Calculated properties

Compound; Space group; System; Method; Remark; Result
reaction Al(iPr-amd)(C2H5)2* → Al(iPr-amd)(C2H5)* + C2H5* on Al-terminated Ni2Al3(10-11); -; iPr-amd: N,N'-diisopropylacetamidinate; rev-vdW-DF2; this method puts whole depositions too far uphill; reaction energy with each species adsorbed separately -1.00 eV
amorphous Ga-Zn oxide (Ga:Zn = 1:2); -; "Ga atom (with a share of the trapped electrons; neighbours O at 1.83, 1.89 and 1.96 Å; nearest metal Zn at 2.55 Å; 1.4 Å from the defect) at an O vacancy (charge 0; the missing O was bonded to 1 Ga and 3 Zn; nearest metals Ga at 1.4 Å, Zn at 1.6 Å, Zn at 2.2 Å, Zn at 2.3 Å and Zn at 3.2 Å)"; r2SCAN meta-GGA; "not checked against measurements; a learned potential made the glass; with the core hole its sign may differ"; "initial-state Ga 1s core-level binding energy shift relative to the Ga average in the defect-free film -0.51 eV; initial-state contribution to the Ga 1s binding energy shift, referenced to the same atom with no defect present 0.16 eV"
non-crystalline Al2SiO5; -; reaction Al-O + NH3 → Al-NH2 + H-O of one molecule with one Al-O bond, one bond selected for low TS and product energies, r = 1.72 Å, CN(attacked Al) = 4 O, CN(leaving O) = 2 Al, angle at the leaving atom 169°; transition-state theory on r2SCAN+rVV10; "not checked against measurements; a learned potential made the glass; other bonds change too; includes the molecule's move from another atom, where it may react more easily; the attacked bond doesn't fully break; no tunnelling or back reaction"; "log10(A/s⁻¹) at 25 °C (ZPE term included in A) 13.9; log10(A/s⁻¹) at 400 °C (ZPE term included in A) 13.2; log10(A/s⁻¹) at 900 °C (ZPE term included in A) 13.1"
TaN(001)/a-SiO2/TaN(001) (+4.0 O/nm²); -; "added O atom (bonded to 5 Ta at 2.18 to 2.59 Å; in the electrode's outer plane) at O on N's site (in the electrode's outer plane) in a stack"; PBEsol ΔSCF on r2SCAN geometries; "atoms' shifts narrowly missed their lab check; one small model of the interface; the oxide's binding energies are probably too high"; O 1s CEBE (zero at EF, scale calibrated to one measured line) 531.29 eV
antipolar orthorhombic (Pbca) HfO2 with Ca on 6.25% of the cation sites and compensating vacancies on 3.12% of the O sites; -; clamped to the polar phase's (111) plane at +2% biaxial strain, in its own lowest orientation, one quasi-random Hf30Ca2O62 cell; DFT (PBEsol); not checked against measurements; "pseudocubic short-axis length 5.045 Å; intermediate-length cell edge in the pseudocubic setting 5.121 Å; max(apc, bpc, cpc) 5.276 Å"
alpha-Al2O3; R-3c; (N_O + Zr_Al) complex, charge -1, spin 1/2, about C1 symmetry, nucleus: Zr with 1 N at 2.06 Å and 5 O at 2.07 to 2.22 Å, part of the defect and with the most spin; r2SCAN on HSE06 geometries; "not checked against measurements; the sign means little, as η is near 1"; quadrupole interaction constant eQV_zz/h for zirconium-91 -21.9 MHz
amorphous InGaZnO4 (cooled at 270 K/ps); -; "O atom (bonded to 3 In; 3.19 Å from the defect) at an O vacancy with one H 4.0 Å away (charge -1; as H on metal; the missing O was bonded to 2 In and 1 Ga; the metals nearest to the vacant site are Zn at 1.7 Å, In at 2.0 Å, In at 2.5 Å, Zn at 3.0 Å and Ga at 3.5 Å)"; r2SCAN meta-GGA; "not checked against measurements; a learned potential made the glass; it may ionize in a larger cell; metals trap two of the electrons, and in HSE06 such forms are almost never as stable as charge +1; without the cell's charged background, about 0.2 eV higher per unit of positive charge; with the core hole its sign may differ"; "initial-state O 1s core-level binding energy shift relative to the O average in the defect-free film -0.68 eV; initial-state contribution to the O 1s binding energy shift, referenced to the same atom with no defect present -0.11 eV"
Si0.5Ge0.5(100)-2×1 capped with one F per dimer atom; -; "etch step (*Ge)GeF3 + H(g) → *Ge• + GeHF3(g) (H• breaking the last Ge-Ge back bond; once the site has reacted with 2 F2), surface area of 1.22 nm² per cell"; RPBE//r2SCAN+rVV10; "r2SCAN+rVV10 missed its lab check on barriers; its electronic state is in doubt; no saddle was found; one random arrangement of the alloy; semilocal DFT tends to lower or remove radicals' barriers"; overall activation energy with desorption included, taken as the largest climb from any state to a later one 0.00 eV
interstitial H in the Si4O5N2/Si(001) interface region; -; 8.2 Å into the Si from interface 2, bonded to 2 Si at charge +1 and to 1 Si at charge -1, EF at the Si VBM, vs. H2 molecules; r2SCAN meta-GGA; "one site in one model; its depth differs with its charge; not checked against measurements"; E_f (q = -1) 2.19 eV
a Ge dangling bond (backed by two Si and one Ge) with added O near the interface of SiO2 on relaxed Si0.5Ge0.5(001); -; 0.9 Å into the Si0.5Ge0.5 from interface 1; r2SCAN meta-GGA; "one site in one model; shallow levels aren't counted; a lower structure may be missing; the passivant also bonds to other atoms; its rebonding leaves an atom further out short of a bond"; "thermodynamically stable charge state for EF at the Si0.5Ge0.5 valence band maximum 0.00 e; lowest-energy charge state with the Fermi level at the Si0.5Ge0.5 CBM -1 e"
the gas-phase dissociation Fe(acac) → Fe + acac; -; acac: acetylacetonato; CCSD(T)//ωB97X-D3(BJ); "not checked against measurements; a ground state's spin is unsure"; bond dissociation energy (BDE) at 0 K 3.57 eV
hexagonal GaN; -; (P_N + V_N) complex, total magnetic moment 0 μB for q = +1 and 1 μB for q = 0, metastable configuration at q = +1; HISS; such values missed their lab check; luminescence band width at 0 K for capture of a hole by the defect with charge 0 0.41 eV
amorphous In-Ga-Zn oxide (In:Ga:Zn = 5:1:3); -; "Zn atom (neighbours O at 1.87, 1.87 and 1.98 Å; nearest metal In at 3.12 Å; 2.34 Å from the defect) at an O vacancy (charge +2; the missing O was bonded to 1 In and 3 Zn; nearest metals Zn at 2.2 Å, In at 2.2 Å, Zn at 2.3 Å, Zn at 2.3 Å and In at 2.8 Å)"; r2SCAN ΔSCF; "not checked against measurements; a learned potential made the glass; without the cell's charged background, about 0.2 eV higher per unit of positive charge"; Zn 2p XPS binding energy shift vs. the mean over Zn atoms in the defect-free film 0.66 eV
aqueous MoO2(OH)-OMoO2OH + HBr reaction (Mo–O cleavage, MoO3 cluster model); -; 3 additional explicit water molecules, 1 M preassociated etchant, incoming ligand binds to the metal first; r2SCAN-D4/SMD//B3LYP-D4; "this method missed its lab check; the change with temperature is unreliable; the vibrations don't confirm a saddle; the metal has fewer neighbors than in many solids, so may react far more easily than its film; the metal may hold too few waters; ωB97M-V's barriers on metals are below measured ones; forms with a further bridge, which can be much lower, were left out"; common logarithm of the transition-state theory (TST) rate per bond per second with 1 molar pre-associated etchant at 80 °C 5.0
In-Ga-Zn oxide (amorphous, 1:2:1 metal atomic ratio); -; "O atom (bonded to 1 In and 2 Ga; 2.89 Å from the defect) at an O vacancy holding one H (charge +1; as H on metal; the missing O was bonded to 1 In, 1 Ga and 1 Zn; nearest metals Ga at 1.8 Å, Zn at 2.3 Å, In at 2.6 Å, Ga at 3.2 Å and Zn at 3.3 Å)"; HSE06 on r2SCAN geometries; "such values missed their lab check; a learned potential made the glass"; ¹⁷O C_Q 6.37 MHz
reaction Ti(CH3CH(CH3)O)2* → Ti(CH3CH(CH3)O)* + CH3CH(CH3)O* on Si/Ti-terminated C54-TiSi2(131) (axes a < b < c); -; -; harmonic transition-state theory on optB88-vdW//rev-vdW-DF2; the same calculation in rev-vdW-DF2 missed its lab check on barriers; "log10(k1/s⁻¹), forward step, T = 200 °C -3.2; log10(k1/s⁻¹), forward step, T = 300 °C -0.2; log10(k1/s⁻¹), forward step, T = 400 °C 1.9; log10 of the reverse rate coefficient in s⁻¹ per surface site at 300 °C, for unit coverages of the reacting species 8.2"